{"formula": "PbZrBa2O6", "sg": "P4/mmm", "case": "1 + 1 superlattice", "xc": "PBEsol", "remark": "doubtful: it includes the strain energy of another functional's geometry", "formation energy [eV per atom]": -2.6}
{"formula": "Zn2Cd2TeSe2S", "sg": "R3m", "case": "2 + 2 superlattice", "xc": "LDA", "calculated band gap [eV]": 0.2}